tetragonal Al₃CuNiCo in P4mm, (110)-oriented surface, 8.1 Å thick film
functional: DFT (PBEsol)
surface formation energy: 1.78 J/m2

fcc iridium, (311)-oriented surface, 13.9 Å thick film
functional: MEAM (force field)
surface formation energy: 3.10 J/m2

hexagonal Fe₃As in P6₃/mmc, (0001)-oriented surface, 8.4 Å thick film
functional: DFT (PBEsol)
surface formation energy: 1.41 J/m2

Sc4InGaN2 in P-6m2, (11-20) surface, 8.0 Å film
functional: r2SCAN+SOC
remark: doubtful: it includes the strain energy of another functional's geometry
surface formation energy: 1.52 J/m2

monoclinic SrCF in C2/m, (010)-oriented surface, 10.2 Å thick film
functional: DFT (PBEsol)
surface formation energy: 0.66 J/m2

orthorhombic bismuth oxysulfide (Bi₂O₂S) in Pnnm, (100)-oriented surface, 7.6 Å thick film
functional: r2SCAN+rVV10
surface formation energy: 0.74 J/m2

hexagonal Cu₂Nb in P6/mmm, (112̄0)-oriented surface, 4.2 Å thick film
functional: optB86b-vdW
remark: doubtful: it includes the strain energy of another functional's geometry
surface formation energy: 2.23 J/m2

orthorhombic Ca₂BN₂Cl in Pnma, (001)-oriented surface, 9.0 Å thick film
functional: PET-OMat-S (machine-learned potential)
surface formation energy: 1.51 J/m2

triclinic ZrHf₂Sc₈ in P1̄, (001)-oriented surface, 13.7 Å thick film
functional: PET-OMat-S (machine-learned potential)
surface formation energy: 1.23 J/m2

orthorhombic RhTa₅ in Cmmm, (010)-oriented surface, 13.6 Å thick film
functional: r2SCAN meta-GGA
surface formation energy: 2.98 J/m2

orthorhombic Na₄KI₅ in Immm, (100)-oriented surface, 9.2 Å thick film
functional: PET-OMat-S (machine-learned potential)
surface formation energy: 0.17 J/m2

RhAl6Ge2 in P-62m, (10-10) surface, 11.6 Å film
functional: PET-OMat-S (machine-learned potential)
surface formation energy: 0.63 J/m2

W5Mo3 in R32, (10-10) surface, 8.2 Å film
functional: EAM (force field)
surface formation energy: 2.50 J/m2

ZrRhCuIn in F-43m, (110) surface, 4.5 Å film
functional: DFT (PBEsol)
surface formation energy: 1.62 J/m2

monoclinic Al₂ZnY₈ in C2/m, (010)-oriented surface, 7.6 Å thick film
functional: r2SCAN meta-GGA
surface formation energy: 1.10 J/m2

CaGeO3 perovskite in Pnma, (100) surface, 5.3 Å film
functional: DFT (PBEsol)
surface formation energy: 0.95 J/m2

fcc palladium, (111)-oriented surface, 8.9 Å thick film
functional: optB88-vdW
surface formation energy: 1.67 J/m2
measured: Pd (fcc, Fm-3m): mean surface energy = 2.1 J/m²

tetragonal MnTaTi₂ in P4/mmm, (110)-oriented surface, 8.4 Å thick film
functional: MACE-MPA-0 (machine-learned potential)
surface formation energy: 1.95 J/m2

monoclinic AlLa₂Si in P2₁/m, (110)-oriented surface, 10.0 Å thick film
functional: TM
remark: doubtful: it includes the strain energy of another functional's geometry
surface formation energy: 1.31 J/m2

tetragonal Ni₂TaMg in P4/mmm, (110)-oriented surface, 8.7 Å thick film
functional: PET-OMat-S (machine-learned potential)
surface formation energy: 1.60 J/m2

Heusler InCu₂Zr, (110)-oriented surface, 4.5 Å thick film
functional: r2SCAN+SOC
surface formation energy: 1.48 J/m2

Ir2PdGa3 in P4/mmm, (101) surface, 14.0 Å film
functional: DFT (PBEsol)
surface formation energy: 1.91 J/m2

tetragonal Ni₅Sc₄Ca in P4/mmm, (101)-oriented surface, 12.4 Å thick film
functional: DFT (PBEsol)
surface formation energy: 1.79 J/m2

tetragonal NiTiZr₂ in P4mm, (110)-oriented surface, 4.4 Å thick film
functional: AM05
surface formation energy: 1.86 J/m2